First-principles data

Within MEAM (force field), Co3Pd2 in C2/m is found to have a lowest zone-centre optic mode frequency (negative when imaginary) of 185.3 cm-1.
Within PBE+D3, orthorhombic ZnHg$_2$Te$_3$ in Imm2 (remark: doubtful: the pseudopotential, basis or grid may have caused an error) is found to have a lowest zone-centre optic mode frequency (negative when imaginary) of -74.74 cm-1.
Within GGA-PBEsol, rhombohedral Al$_3$Ga$_2$AsSb$_4$ in R3m is found to have a lowest zone-centre optic mode frequency (negative when imaginary) of 32.37 cm-1.
Within PET-OMat-S (machine-learned potential), trigonal Zn$_2$CdMgS$_4$ in P3m1 is found to have a lowest zone-centre optic mode frequency (negative when imaginary) of 39.21 cm-1.
Within PET-MAD-S 1.6 (machine-learned potential), Ag2CdSn in P21/m is found to have a lowest zone-centre optic mode frequency (negative when imaginary) of 41.26 cm-1.
Within PET-OMat-S (machine-learned potential), hexagonal NbTaN$_2$ in P-6m2 is found to have a lowest zone-centre optic mode frequency (negative when imaginary) of 159.0 cm-1.
Within MACE-MPA-0+D3(BJ) (machine-learned potential), trigonal GaInSe$_2$ in P-3m1 is found to have a lowest zone-centre optic mode frequency (negative when imaginary) of 20.51 cm-1.
Within PET-OMat-S (machine-learned potential), YInP2 in R-3m is found to have a lowest zone-centre optic mode frequency (negative when imaginary) of 84.98 cm-1.
Within SevenNet-0 (machine-learned potential), KLaC2O6 in Pmn21 is found to have a lowest zone-centre optic mode frequency (negative when imaginary) of 67.10 cm-1.
Within PET-OMat-S (machine-learned potential), hexagonal WZrC$_2$ in P-6m2 is found to have a lowest zone-centre optic mode frequency (negative when imaginary) of 138.0 cm-1.
GeSi2C2Sn in Cm was studied in SevenNet-0 (machine-learned potential) (remark: doubtful: it relaxed to a cell whose proportions differ from the given one's by over 8%), where its lowest zone-centre optic mode frequency (negative when imaginary) equals 103.5 cm-1.
In5N2P3 in R3m was studied in MACE-MPA-0 (machine-learned potential), where its lowest zone-centre optic mode frequency (negative when imaginary) equals 35.97 cm-1.
orthorhombic HfBaTe$_3$ in Pnma was studied in GGA-PBEsol, where its lowest zone-centre optic mode frequency (negative when imaginary) equals -40.92 cm-1.
Within GGA-PBEsol, L10 NiPd in P4/mmm is found to have a lowest zone-centre optic mode frequency (negative when imaginary) of 194.7 cm-1.
Within MACE-MPA-0 (machine-learned potential), hexagonal TaSiC$_2$ in P6$_3$mc is found to have a lowest zone-centre optic mode frequency (negative when imaginary) of 52.47 cm-1.
Within LDA, hexagonal NbSiC$_2$ in P6$_3$mc is found to have a lowest zone-centre optic mode frequency (negative when imaginary) of 68.64 cm-1.